Compound; Space group; System; Method; Result; observed
2H-aluminum monophosphide; -; -; PBE; static dielectric constant 10.5; AlP (zincblende, F-43m): static permittivity = 9.8 (298 K)
monoclinic VMoS4; C2/m; -; rVV10; formation energy -0.84 eV atom⁻¹; -
trigonal Hf3Zr2S3Se7; P3m1; (0001) in-plane biaxial strain of -0.75%; MACE-MPA-0+D3(BJ) (machine-learned potential); V/N 23.2 Å3/atom; -
monoclinic Ti2P2As3I3; Cm; -; rVV10; density of states N(E) averaged over approximately E_F ± 0.2 eV 0.416 states/eV per atom; -
trigonal CdZnSSe; P3m1; -; PBEsol; V/N 23.6 Å3/atom; -
Ru5Co4Ni; P4/mmm; -; PBE; "density of states N(E) averaged over approximately E_F ± 0.2 eV 1.564 states/eV per atom; spin polarization near the Fermi level -36.50 %; max. atomic spin moment m_s 1.328 μB"; -
cubic Co3NiV8; Pm-3m; -; PET-OMat-S (machine-learned potential); V/N 14.3 Å3/atom; -
kappa-gallia; -; -; HSE06; theoretical min. direct gap 4.281 eV; smallest direct gap = 4.9 eV (ε (κ))
CoAl2; I4/mmm; -; LDA; V/N 12.2 Å3/atom; -
TiSiO4; P-3m1; on the lattice of GeSiO4; LDA; theoretical min. direct gap 3.522 eV; -
tetragonal NbMoRu2; P4/mmm; -; PBEsol; "unit cell dimension a 2.843 angstrom; cell length c 7.379 angstrom; mass density 10.88 g/cm^3; nearest-neighbor distance averaged over all atoms 2.698 angstrom; distance from ruthenium to the closest atom in its first coordination shell 2.666 angstrom; maximum distance from Ru to its first-shell neighbors 2.843 angstrom"; -
TiMoN2; P-6; -1% uniaxial strain along [1-100]; PBEsol; V/N 10.2 Å3/atom; -
monoclinic AuPd3Sn4; C2/m; -; r2SCAN; density of states N(E) averaged over approximately E_F ± 0.2 eV 0.419 states/eV per atom; -
cubic manganese aluminum; Pm-3m; -; revTPSS; "density of states N(E) averaged over approximately E_F ± 0.2 eV 0.931 states/eV per atom; Fermi-surface average of v_F 2.791 10⁵ m/s; spin polarization near the Fermi level -82.00 %; max. atomic spin moment m_s 1.877 μB"; MnAl (τ, P4/mmm): ordered moment = 1.94 μB (for Mn)
cubic NiFe2; Fm-3m; -; SevenNet-0 (machine-learned potential); "Hill shear modulus 21.24 GPa; E_Hill 60.25 GPa; elastic constant C11 137.8 GPa; elastic constant C12 115.7 GPa; elastic constant C44 32.85 GPa; VRH Poisson's ratio 0.418"; -
tetragonal ordered Hf0.25Zr0.75O2; P-4m2; -; PBEsol; electron effective mass 0.82 m₀; -